Calculated properties

O adsorbed on monolayer Tc on Ir(111) was studied in BEEF-vdW (Quantum ESPRESSO), where its O adsorption energy at 1/4 ML equals -3.43 eV, its O adsorption energy from 1/4 to 1/2 ML equals -3.20 eV, its O adsorption energy from 1/2 to 1 ML equals -2.81 eV, its change in work function at 1/4 ML equals 0.30 eV and its upright O vibration at 1/4 ML equals 487 cm⁻¹.
O/Au(111) after exposure to 3 L of O2 at 350 K was studied in kinetic Monte Carlo on PET-MAD (a learned potential), where its oxygen coverage equals 0.00 ML.
Within DFT-r2SCAN, S for Ge in plane 1 (site 4, with 2 Ti and 3 Ge as neighbours) at a contact of amorphous Ti0.50Ge0.50 on Ge, sample 3 is found to have a volume added by the dopant of -3.80 Å³, an energy left once the dopant is taken out of 0.0014 eV and a volume change left once the dopant is taken out, in size of 0.20 Å³.
O adsorbed on monolayer V on Ru(0001) was studied in r²SCAN (our DFT code), where its O adsorption energy at 1/4 ML equals -6.48 eV, its O adsorption energy from 1/4 to 1/2 ML equals -5.10 eV, its O adsorption energy from 1/2 to 1 ML equals -4.15 eV, its change in work function at 1/4 ML equals -0.33 eV and its upright O vibration at 1/4 ML equals 512 cm⁻¹.
H3Si-PH2 bond activation by insertion of SiH2 was studied in OrbMol (a learned potential, on PBE0 structures), where its binding energy of the complex equals 88.60 kJ/mol, its insertion barrier equals -1.99 kJ/mol and its reaction energy equals -218.28 kJ/mol.
Within LDA (SIESTA, unrelaxed, basis: double-ζ polarised, mesh ang: 28, transmission mesh ang: 130), the C-doped Ru (10-11) GB (interstitial site 1) is found to have a specific resistance of 0.6374 fΩ m².
Within r²SCAN (VASP, on a learned potential's structure), the O jump along the O–Si(4+)–O linkage around site 16 (∠Si–O–Si = 143° and 152°) in Si(001)–SiO2 interface model B strained by +2.0% and carrying a charge of +1 is found to have a formation energy relative to the atom in crystalline Si and a host with the same charge of 4.34 eV and an energy change in the hop of 0.165 eV.
silicon contacted by amorphous Ti0.50Si0.50 (sample 1) with S in place of Si at site 4 of plane 5 (4 neighboring Si atoms) was studied in r²SCAN (our DFT code, unrelaxed), where its segregation energy from the bulk equals -0.112 eV and its shift of the electron barrier equals -0.294 eV.